Simulation summary

rutile SnO2 [P42/mnm], Al on Sn's site, net spin 1 μB at charge 0 and 0 μB at charge -1
functional: DD-r2SCAN
remark: the carrier changes its orbital on the way; such barriers missed their lab check, and real ones can be far lower
classical electron-capture energy barrier from the crossing of the configuration-coordinate curves, initial charge 0: 0.26 eV
Marcus barrier for electron capture in charge state 0: 0.36 eV
Marcus barrier for hole capture in charge state -1: 0.01 eV

HCl-modified H:Si(100)-(2×1) (5.1 added HCl/nm², originally one H per dimer atom), recoil ejection of H from the surface, T = 0 K, cell area A = 1.18 nm², outward recoil ⊥ surface, H bound to 1 surface Si, height −1.55 Å relative to the topmost atom
functional: r2SCAN
remark: this method missed its lab check on differences between elements' cohesive energies
unrelaxed removal energy of neutral H (all atoms fixed): 3.81 eV

gas-phase ion-pair formation e⁻ + TaCl3(NMe2) → TaCl3⁻ + NMe2⁺ (rearranged) + e⁻
functional: r2SCAN-D4//ωB97X-D3(BJ)
remark: not checked against measurements; a ground state's spin is unsure
thermodynamic threshold energy at 0 K: 8.38 eV

beta-Ga2O3 [C2/m], Re on Ga's site, charge +3, spin 1/2, on the Ga site with 6 O at a mean 2.00 Å, about Cs symmetry, nucleus: Ga with 4 O at 1.81 to 1.94 Å, 3.53 Å from the atom with the most spin, mean of 2 alike
functional: DD-PBE0 on HSE06 geometries
⁶⁹Ga nuclear quadrupole coupling eQV_zz/h: 32.6 MHz
Voronoi spin population of the atom: 0.001 electrons

HfO2/SiO2/Si(001), O atom (bonded to 3 Hf at 2.01 to 2.11 Å; 2.5 Å from the defect's centre; 4.5 Å into the amorphous HfO2 from the SiO2/HfO2 interface nearest the channel's upper face) at an O vacancy (charge 0; 3.5 Å into the amorphous HfO2 from the SiO2/HfO2 interface nearest the channel's upper face) in a stack
functional: r2SCAN ΔSCF on HSE06 geometries
remark: atoms' shifts narrowly missed their lab check; one small model of the interface
O 1s core-level shift relative to the same atom in the defect-free structure: 0.06 eV

isolated Ag adatom at a close-packed step edge of Al(100)
functional: PBEsol
ΔE(terrace → step foot): -0.199 eV

m-ZrO2, pair made of a scandium substitutional on zirconium and an interstitial hydrogen atom, minimum-energy configuration at every charge state
functional: HSE06
remark: the pair may not be bound; not checked against measurements
charge-state -2 relaxation volume, Fermi level pinned to the valence band edge: 3.2 Å3
charge-state -2 relaxation volume, Fermi level pinned to the conduction band edge: 4.3 Å3
dE_f/dε_∥ ((001) biaxial strain, tension positive, charge state -2, EF = E_VBM): -144 meV/%
formation energy change per unit tensile strain under [100] uniaxial stress, q = -2, EF at the valence band maximum: -117 meV/%

a-InGaO (In:Ga = 2:1), In atom (bonded to 5 O at 2.04 to 2.23 Å), defect-free quenched configuration #8
functional: r2SCAN with semicore states
remark: such values missed their lab check, which had only other elements; a learned potential made the glass
¹¹⁵In quadrupolar coupling constant C_Q: 324 MHz

α-GaN, pair made of a boron substitutional on gallium and a boron substitutional on gallium, charge +1, C1 symmetry, local vibrational mode: the 13th highest of 13 found about its light atoms, mostly of atoms other than the defect's B and B, in a phonon gap
functional: r2SCAN
remark: its lab check passed, but had no case like this; further local modes may be missing
harmonic frequency shift Δω of the defect with a ¹⁰B–¹⁰B pair relative to ¹¹B–¹¹B: 1.4 1/cm
ν_harm(¹⁵N) − ν_harm(¹⁴N) for substitution of one N at a distance of 1.60 Å from the defect B: -6.7 1/cm

nitrogen on the oxygen site near the interface of a-HfO2 on a-InGa3Zn2O8, d = 0.1 Å from interface 1 into a-InGa3Zn2O8, first shell 2 Hf / 1 In
functional: TASK
remark: one site in one model; a metastable level in HSE06; the glass itself may hold the carrier; includes a wider rearrangement of the stack; not converged with the cell's size; its depth differs with its charge; the same calculation in HSE06 missed its lab check
(+1/0) charge transition level above the VBM of amorphous InGa3Zn2O8: 2.61 eV

an extra N atom in amorphous Ta50C25N25, in one cell, at the highest saddle of the easiest endless path, with nearby atoms Ta 2.01, C 2.06, Ta 2.09, Ta 2.13 Å away
functional: r2SCAN
remark: a learned potential made the glass
atoms-in-molecules (AIM) net charge on the N atom: -1.26 e
partial atomic volume Ω_N (rough estimate): 4.4 Å3
maximum host-atom displacement (N atom): 0.62 Å

hydroxyl-terminated hexagonal La2O3(0001) with a surface OH density of 10.0 nm⁻², surface O atom (bonded to 3 La, and to Zr of the adsorbate; 0.1 Å below the adsorbate-free surface's top heavy atom) beside the adsorbed product of the step O-H* + O-Zr(C5H5)(NMe2)2* → (O)2Zr(C5H5)(NMe2)* + HNMe2 (earlier: ZrCp(NMe2)3 binds at O-H and loses NMe2 as HNMe2), adsorbed at an areal density of 0.83/nm²
functional: r2SCAN on r2SCAN+rVV10 geometries
remark: one of several forms of this termination; the surface is metastable, as it has a lower form; the product may have lower forms
Bader charge on O in the ground state: -1.29 e

interstitial H atom close to the interface of amorphous HfO2 with single-layer WS2, 5.6 Å from interface 2 in a-HfO2, bonded to 1 O for q = +1 and to 3 Hf for q = -1
functional: HSE06+D3(BJ)
remark: one site in one model; a metastable level; the H stays a proton, with its electrons on the stack's own atoms; this method missed its lab check
CTL (0/-1) referenced to the VBM of single-layer WS2: 0.70 eV
trap depth ε(0/-1) below the monolayer WS2 CBM: 1.37 eV
(0/-1) charge transition level above the VBM of amorphous HfO2: 2.01 eV
E_CBM(a-HfO2) − ε(0/-1): 3.55 eV

amorphous InGaZnO4 surface carrying 6.9 × 10¹⁴ OH/cm², band of the bend of OH bonded to two Zn (the higher in wavenumber of 2 such; one mode per cell) at the reacting site after the step O-H* + O-AlMe2* → (O)2AlMe* + CH4 (earlier: AlMe3 monomer binds at O-H and loses Me as CH4), lateral cell size 1.2 nm²
functional: r2SCAN+rVV10
remark: such values missed their lab check in r2SCAN+rVV10; one small patch, and a learned potential made the glass; noisy force constants; the product may have lower forms
harmonic frequency: 773 1/cm
ω_harm (D in place of H): 578 1/cm

Pca2₁ Hf0.5Zr0.5O2 with 6.25% Ca on cation sites, compensated by vacancies on 3.12% of O sites, (111)-oriented film at +2% epitaxial strain, biaxial, one Hf15Zr15Ca2O62 special quasirandom structure, uniform switching in which polar layers become spacers and vice versa
functional: PBEsol
remark: the same calculation in r2SCAN+rVV10 missed its lab check; real films switch at far lower fields
intrinsic switching field from the maximum slope of the energy path, forward: 5.4 MV/cm
intrinsic coercive field from the maximum slope of the switching path, backward: 2.5 MV/cm

OSG network (SiCOH) of composition Si32C16O48H32 whose bridging units are 25% CH2, reaction Si-C + CH3OH → Si-OCH3 + H-C of one molecule with one Si-C bond, at one 1.84 Å bond picked for a low product, with the attacked Si bonded to 3 O and 1 C, and the leaving C to 2 H and 2 Si at angles of 106°, 111° and 117° to the bond, at the transition state
functional: r2SCAN+rVV10
remark: the glass is a bond-switching model
net Bader charge of the silicon atom under attack: 3.16 e
net Bader charge on the departing C: -1.25 e
Bader effective charge of the O atom originating from the molecule: -1.31 e
q_Bader(transferred H): 0.50 e

HfO2 [Pca21], Ti on Hf's site next to a vacancy of O, charge -2, spin 1, on the O site with 4 Hf at a mean 2.18 Å, about C1 symmetry
functional: r2SCAN on HSE06 geometries
remark: the electron may be partly the host's own
sum of Hf atomic spin populations: 0.18 electrons
sum of O atomic spin populations: 0.27 electrons
sum of Ti atomic spin populations: 1.55 electrons

HCOO/Rh(111) with 1.9 acac nm⁻² preadsorbed, 1.57 nm² cell, acac: acetylacetonate
functional: rev-vdW-DF2
minimum adsorbate–surface O–Rh distance: 2.10 Å
adsorbate O–C bond length: 1.26 Å
adsorbate C–H bond length: 1.11 Å

Ca/Ti co-substituted AlN in the layered hexagonal phase, kept flat, with cation-site fractions of 16.7% and 16.7%, respectively, film constrained in plane to the (0001) net of the wurtzite phase, equibiaxial strain -3%, alloy modeled by one Al32Ca8Ti8N48 SQS
functional: HSE06 on r2SCAN+rVV10 geometries
remark: this method missed its lab check
calculated electronic band gap (counting any defect levels): 1.96 eV

Fd-3m diamond doped to a level of 1.4×10²¹/cm³ by replacing 0.781% of its C with As, neutral dopants arranged periodically, fixed undoped r2SCAN cell, without spin-orbit interaction
functional: LAK on r2SCAN geometries
remark: not checked against measurements
energy shift on doping of the lowest component of the split conduction band minimum: -0.210 eV
lowest-sublevel spectral weight of the split conduction band minimum (CBM): 53 %
change in energy on doping of the second-lowest level arising from the conduction band edge splitting: -0.057 eV
spectral weight of the second-lowest level of the split conduction band edge: 44 %

As vacancy carrying 2 added H near the interface of an Al2O3 layer on Ga-terminated GaAs(001), 1.7 Å into the GaAs from interface 1, its upper cation-terminated (001) face against Al2O3
functional: HSE06
remark: one site in one model; includes a wider rearrangement of the stack; this method missed its lab check
Fermi level position above the GaAs VBM where the stable charge state changes between +1 and 0: 0.34 eV
Fermi level position above the GaAs VBM where the stable charge state changes between 0 and -1: 0.42 eV

amorphous Zn2SiO4, reaction Zn-O + H2 → Zn-H + H-O of one molecule with one Zn-O bond, at one 3.4 Å bond picked for a low transition state, with the attacked Zn bonded to 3 O, and the leaving O to 1 Si and 1 Zn at angles of 107° and 120° to the bond, with the molecule beside it, before it reacts
functional: r2SCAN+rVV10
remark: a learned potential made the glass; other bonds change too
Zn···O separation of the attacked centre and the leaving atom: 3.65 Å
d(Zn–H) between the attacked atom and the attacking atom from the molecule: 2.14 Å
H–H separation between the attacking and transferring atoms of the molecule: 0.76 Å
distance between the leaving-group oxygen and the transferring hydrogen: 2.06 Å

ordered Ga0.75Al0.25P [#215], cobalt substitutional on gallium, ordered alloy
functional: HSE06
remark: less sure for a partly filled d or f shell; this method missed its lab check
(0/1-) defect level above the top of the valence band: 0.27 eV
(0/1-) defect level below the bottom of the conduction band: 2.02 eV

reaction Co(cyclo[C(CHCH3)CHCHCHCH])* → Co* + cyclo[C(CHCH3)CHCHCHCH]* on Co/Si-terminated CoSi2(110)
functional: harmonic transition-state theory on optB88-vdW//rev-vdW-DF2
remark: the same calculation in rev-vdW-DF2 missed its lab check on barriers
common logarithm of the rate constant of the back reaction in s⁻¹ per site, at 300 °C and unit coverages: 5.2